Calculated properties

CaCr4S8 (R-3m) (no spin) was studied in PBE (remark: doubtful), where its density of states within about 0.4 eV of the Fermi level equals 0.934 states/eV per atom. MgHgZn2Te4 (P-4m2) (-2.25% strain along the [100] axis, no transverse cell relaxation) was studied in r²SCAN, where its calculated band gap equals 1.2 eV. RbCoAs3O9 (P1) was studied in r²SCAN, where its calculated gap between filled and empty bands at the mesh's k-points, which can be wider than the band gap (0 if under 0.1 eV) equals 1.07 eV. Within LDA, Al2AsSb (R3m) ((0001)-plane biaxial strain: +1.5%, cell clamped out of plane) is found to have a lowest optical phonon at the zone centre (negative if imaginary) of 58.69 cm⁻¹.